## RbNaCdTe2 (Cm)
DFT-LDA results
remark: doubtful: it includes the strain energy of another functional's geometry
energy relative to the I-4m2 order: 12.21 meV/atom

## LaMnRuP2 (C2)
HSE results
remark: doubtful: it includes the strain energy of another functional's geometry
energy relative to the I-4m2 order: -19.98 meV/atom

## InGa2Al2P5 (C222_1)
GFN1-xTB (tight binding) results
energy relative to the I-4m2 order: -38.19 meV/atom